Task: estimate the optB86b-vdW on r2SCAN geometries result for Rh diffusion via vacancies in C1 W1 (P-6m2) (on W's site, paired with a vacancy of W) (remark: the same calculation in r2SCAN missed its lab check).
Answer: activation energy of diffusion at a fixed vacancy concentration 3.33 eV

Task: estimate the RPBE on r2SCAN geometries result for Pt diffusion via vacancies in C1 Ta2 (P-3m1) (on Ta's site, paired with a vacancy of Ta) (remark: the same calculation in r2SCAN missed its lab check).
Answer: activation energy of diffusion at a fixed vacancy concentration 1.90 eV

Q: What does RPBE on r2SCAN geometries give for Mn diffusion via vacancies in Al3 Ni2 (P-3m1) (on Ni's site, paired with a vacancy of Ni) (remark: the same calculation in r2SCAN missed its lab check; the whole cell distorts, so it may depend on the cell's size)?
A: The activation energy of diffusion at a fixed vacancy concentration is 2.14 eV.

Q: What does RPBE on r2SCAN geometries give for Na diffusion via vacancies in C1 Nb1 (Fm-3m) (on Nb's site, paired with a vacancy of Nb) (remark: the same calculation in r2SCAN missed its lab check; the ideal crystal is unstable in this method; an upper bound)?
A: The activation energy of diffusion at a fixed vacancy concentration is 4.26 eV.

Task: estimate the RPBE on r2SCAN geometries result for Y diffusion via vacancies in Al1 Ni1 (Pm-3m) (on Al's site, paired with a vacancy of Al) (remark: the same calculation in r2SCAN missed its lab check).
Answer: activation energy of diffusion at a fixed vacancy concentration 1.32 eV

Task: estimate the optB86b-vdW on r2SCAN geometries result for Ta diffusion via vacancies in N1 V1 (P-6m2) (on V's site, paired with a vacancy of V) (remark: the same calculation in r2SCAN missed its lab check).
Answer: activation energy of diffusion at a fixed vacancy concentration 2.55 eV

Task: estimate the optB86b-vdW on r2SCAN geometries result for Mn migration by the vacancy mechanism in AuAl2 (Fm-3m) (on Al's site, paired with a vacancy of Al) (remark: the same calculation in r2SCAN missed its lab check).
Answer: activation energy of diffusion at a fixed vacancy concentration 0.92 eV

Task: estimate the RPBE on r2SCAN geometries result for Mg diffusion via vacancies in Al3 Nb1 (I4/mmm) (on Al's site, paired with a vacancy of Al) (remark: the same calculation in r2SCAN missed its lab check).
Answer: activation energy of diffusion at a fixed vacancy concentration 1.02 eV

Q: What does RPBE on r2SCAN geometries give for Mo diffusion via vacancies in Al3 Ru2 (I4/mmm) (on Al's site, paired with a vacancy of Al) (remark: the same calculation in r2SCAN missed its lab check)?
A: The activation energy of diffusion at a fixed vacancy concentration is 0.74 eV.

Task: estimate the r2SCAN result for Na diffusion via vacancies in Ir1 Si1 (Pnma) (on Si's site, paired with a vacancy of Si, axes b < a < c) (remark: this method missed its lab check; may not be converged with the cell's size; an upper bound).
Answer: activation energy of diffusion at a fixed vacancy concentration 0.81 eV

Q: What does PBEsol on r2SCAN geometries give for Pt migration by the vacancy mechanism in V2N (P-31m) (on V's site, paired with a vacancy of V) (remark: the same calculation in r2SCAN missed its lab check)?
A: The activation energy of diffusion at a fixed vacancy concentration is 2.25 eV.

Q: What does optB86b-vdW on r2SCAN geometries give for Fe diffusion via vacancies in Si3 Ti5 (P6₃/mcm) (on Ti's site, paired with a vacancy of Ti) (remark: the same calculation in r2SCAN missed its lab check; a lower path may be missing)?
A: The activation energy of diffusion at a fixed vacancy concentration is 2.59 eV.

Q: What does optB86b-vdW on r2SCAN geometries give for Co diffusion via vacancies in Mo3 Si1 (Pm-3n) (on Mo's site, paired with a vacancy of Mo) (remark: the same calculation in r2SCAN missed its lab check; an upper bound)?
A: The activation energy of diffusion at a fixed vacancy concentration is 1.71 eV.

Task: estimate the PBEsol on r2SCAN geometries result for Pt migration by the vacancy mechanism in TiSi (Pnma) (on Si's site, paired with a vacancy of Si, axes b < c < a) (remark: the same calculation in r2SCAN missed its lab check; an upper bound).
Answer: activation energy of diffusion at a fixed vacancy concentration 2.80 eV

Task: estimate the r2SCAN result for Sn diffusion via vacancies in Al1 Ir1 (Pm-3m) (starting from Sn on Ir's site and a vacancy of Ir, whose lowest pair has Sn moved to Al's site) (remark: this method missed its lab check; the ideal crystal is unstable in this method; may not be converged with the cell's size).
Answer: activation energy of diffusion at a fixed vacancy concentration 3.99 eV

Task: estimate the optB86b-vdW on r2SCAN geometries result for Mn diffusion via vacancies in Ru1 Ti1 (Pm-3m) (on Ti's site, paired with a vacancy of Ti) (remark: the same calculation in r2SCAN missed its lab check; may not be converged with the cell's size; an upper bound; a lower path may be missing).
Answer: activation energy of diffusion at a fixed vacancy concentration 2.81 eV

Q: What does PBEsol on r2SCAN geometries give for Na diffusion via vacancies in Ni3 Si1 (Pm-3m) (on Ni's site, paired with a vacancy of Ni) (remark: the same calculation in r2SCAN missed its lab check; an upper bound)?
A: The activation energy of diffusion at a fixed vacancy concentration is 0.82 eV.

Task: estimate the r2SCAN result for Ti migration by the vacancy mechanism in RuAl (Pm-3m) (starting from Ti on Ru's site and a vacancy of Ru, whose lowest pair has Ti moved to Al's site) (remark: this method missed its lab check; an upper bound).
Answer: activation energy of diffusion at a fixed vacancy concentration 1.88 eV

Task: estimate the RPBE on r2SCAN geometries result for Fe diffusion via vacancies in N1 Ta1 (P-6m2) (on N's site, paired with a vacancy of N) (remark: the same calculation in r2SCAN missed its lab check; may not be converged with the cell's size; a lower path may be missing).
Answer: activation energy of diffusion at a fixed vacancy concentration 1.34 eV

Q: What does optB86b-vdW on r2SCAN geometries give for Pd diffusion via vacancies in Rh1 Si1 (Pnma) (on Si's site, paired with a vacancy of Si, axes b < a < c) (remark: the same calculation in r2SCAN missed its lab check)?
A: The activation energy of diffusion at a fixed vacancy concentration is 0.23 eV.

Task: estimate the r2SCAN result for W diffusion via vacancies in Ni2 Si1 (Pnma) (on Ni's site, paired with a vacancy of Ni, axes b < a < c) (remark: this method missed its lab check).
Answer: activation energy of diffusion at a fixed vacancy concentration 1.66 eV

Q: What does optB86b-vdW on r2SCAN geometries give for Zn diffusion via vacancies in Ni1 Si2 (Fm-3m) (on Si's site, paired with a vacancy of Si) (remark: the same calculation in r2SCAN missed its lab check; an upper bound)?
A: The activation energy of diffusion at a fixed vacancy concentration is 1.39 eV.

Q: What does r2SCAN give for Ir diffusion via vacancies in Co1 Si2 (Fm-3m) (starting from Ir on Si's site and a vacancy of Si, whose lowest pair has Ir moved to Co's site) (remark: this method missed its lab check; an upper bound; a lower path may be missing)?
A: The activation energy of diffusion at a fixed vacancy concentration is 1.86 eV.

Q: What does PBEsol on r2SCAN geometries give for Na diffusion via vacancies in N3 Nb4 (I4/mmm) (on Nb's site, paired with a vacancy of Nb) (remark: the same calculation in r2SCAN missed its lab check)?
A: The activation energy of diffusion at a fixed vacancy concentration is 3.54 eV.

Q: What does r2SCAN give for Ge migration by the vacancy mechanism in V2AlC (P63/mmc) (on Al's site, paired with a vacancy of Al) (remark: this method missed its lab check)?
A: The activation energy of diffusion at a fixed vacancy concentration is 0.62 eV.

Q: What does optB86b-vdW on r2SCAN geometries give for Ge diffusion via vacancies in Al2 Pt1 (Fm-3m) (on Al's site, paired with a vacancy of Al) (remark: the same calculation in r2SCAN missed its lab check)?
A: The activation energy of diffusion at a fixed vacancy concentration is 0.95 eV.

Task: estimate the r2SCAN result for Sn diffusion via vacancies in Al1 Os1 (Pm-3m) (on Os's site, paired with a vacancy of Os) (remark: this method missed its lab check; an upper bound).
Answer: activation energy of diffusion at a fixed vacancy concentration 2.86 eV

Q: What does optB86b-vdW on r2SCAN geometries give for Ta diffusion via vacancies in Si2 Ti1 (Cmcm) (on Ti's site, paired with a vacancy of Ti, axes a < c < b) (remark: the same calculation in r2SCAN missed its lab check; an upper bound)?
A: The activation energy of diffusion at a fixed vacancy concentration is 5.16 eV.

Q: What does r2SCAN give for Bi diffusion via vacancies in C1 Zr1 (Fm-3m) (on C's site, paired with a vacancy of C) (remark: this method missed its lab check)?
A: The activation energy of diffusion at a fixed vacancy concentration is 3.42 eV.

Q: What does RPBE on r2SCAN geometries give for Re diffusion via vacancies in Al3 Sc1 (Pm-3m) (on Al's site, paired with a vacancy of Al) (remark: the same calculation in r2SCAN missed its lab check)?
A: The activation energy of diffusion at a fixed vacancy concentration is 2.20 eV.

Task: estimate the optB86b-vdW on r2SCAN geometries result for Os diffusion via vacancies in C2 Si1 Ti3 (P6₃/mmc) (on Si's site, paired with a vacancy of Si) (remark: the same calculation in r2SCAN missed its lab check).
Answer: activation energy of diffusion at a fixed vacancy concentration 0.70 eV

Task: estimate the r2SCAN result for Ge diffusion via vacancies in B2 Ta1 (P6/mmm) (on Ta's site, paired with a vacancy of Ta) (remark: this method missed its lab check; the ideal crystal is unstable in this method).
Answer: activation energy of diffusion at a fixed vacancy concentration 4.30 eV